Simulation summary

Calculations on Pd on Ga's site in wurtzite GaN [P63mc] with DD-RSH-CAM (remark: less sure for a partly filled d or f shell) yield a donor level (+1/0) above Ev of 0.70 eV, a donor level (+1/0) below Ec of 2.93 eV, an acceptor level (0/−1) above Ev of 2.39 eV and an acceptor level (0/−1) below Ec of 1.24 eV.